First-principles data

| compound | space group | method | mean atomic volume [Å³ per atom] |
|---|---|---|---|
| GdMg2MnH8 | P-3m1 | r²SCAN | 8.6 |
| NaMgIn(SO4)3 | R3c | r²SCAN | 13.5 |
| K2HAt | Pnma | r²SCAN+rVV10 | 32.4 |
| Ba3Fe2Ga2Al2O12 | P21 | r²SCAN+U | 15.7 |
| Sr4Ni3O9 | P321 | r²SCAN+U | 12.5 |
| GeAs3 | R-3m | r²SCAN+rVV10 | 21.4 |
| Sr2GdCu2GaO7 | Ima2 | r²SCAN | 13.1 |
| BaCd2SbP | P3m1 | r²SCAN+rVV10 | 28.7 |
| Ni2Rh7Ir2 | P-1 | r²SCAN | 13.3 |
| K4LiPu3O8 | C2/m | r²SCAN+U | 16.4 |
| KNH2SO3 | Pbcm | r²SCAN | 12.6 |
| Sr2AcTaO6 | P21/c | r²SCAN | 15.6 |
| Cr2Pd9Au | P4/mmm | r²SCAN | 15.0 |
| Mg2Ag3 | C2/m | r²SCAN | 17.8 |
| NiMn2Te3 | P21/m | r²SCAN+rVV10 | 24.6 |
| Fe2SbCl8 | C2/m | r²SCAN+U+rVV10 | 26.8 |